{"compound": "Sc2InN3", "space_group": "Immm", "system": "at 5 GPa", "method": "r2SCAN", "softest optical mode frequency at q = 0 (negative if unstable) [cm^-1]": 148.7, "mean κ_lat (T = 300 K) [W m⁻¹ K⁻¹]": 18.99, "average κL at 300 K (isotopically pure) [W m⁻¹ K⁻¹]": 19.01}
{"compound": "Cs3RbTe2", "space_group": "P-4m2", "system": "+1.5% biaxial strain in the (001) plane, other dimensions held", "method": "PET-OMat-S (machine-learned potential)", "softest optical mode frequency at q = 0 (negative if unstable) [cm^-1]": 31.24}
{"compound": "Zn2ScPd2", "space_group": "C2/m", "system": "on the lattice of Mg2ScPd2", "method": "HSE12", "softest optical mode frequency at q = 0 (negative if unstable) [cm^-1]": 44.25}
{"compound": "HfFeNiSi2", "space_group": "I-4m2", "system": "-1.6% uniaxial strain along [001]", "method": "PBEsol", "softest optical mode frequency at q = 0 (negative if unstable) [cm^-1]": 137.2}
{"compound": "monoclinic GaTe", "space_group": "C2/m", "system": "+3% uniaxial strain along [010]", "method": "r2SCAN+D3(BJ)", "softest optical mode frequency at q = 0 (negative if unstable) [cm^-1]": 40.51}
{"compound": "OsPSb", "space_group": "Pmn2_1", "method": "PET-OMat-S+D3(BJ) (machine-learned potential)", "softest optical mode frequency at q = 0 (negative if unstable) [cm^-1]": 105.9, "mean κ_lat (T = 300 K) [W m⁻¹ K⁻¹]": 32.15, "average κL at 300 K (isotopically pure) [W m⁻¹ K⁻¹]": 33.41}
{"compound": "K2CuIrH6", "space_group": "P-3m1", "system": "+1% biaxial strain in the (0001) plane", "method": "HSE06", "softest optical mode frequency at q = 0 (negative if unstable) [cm^-1]": -36.18}
{"compound": "CaLa2Cd3", "space_group": "P4/mmm", "system": "on the lattice of CaLa2Zn3", "method": "r2SCAN", "softest optical mode frequency at q = 0 (negative if unstable) [cm^-1]": 68.79}
{"compound": "η-Hf3N2", "space_group": "R-3m", "method": "HSE06", "softest optical mode frequency at q = 0 (negative if unstable) [cm^-1]": 98.46}
{"compound": "WAg3", "space_group": "Pmmm", "method": "PBEsol", "softest optical mode frequency at q = 0 (negative if unstable) [cm^-1]": 55.00}
{"compound": "Hg2ZnSeTe2", "space_group": "Imm2", "system": "-1.2% uniaxial strain along [100]", "method": "Stillinger-Weber (force field)", "softest optical mode frequency at q = 0 (negative if unstable) [cm^-1]": 46.83}
{"compound": "InGa3P2Sb2", "space_group": "P-4m2", "system": "-2% biaxial strain in the (001) plane", "method": "HSE06", "softest optical mode frequency at q = 0 (negative if unstable) [cm^-1]": 51.75}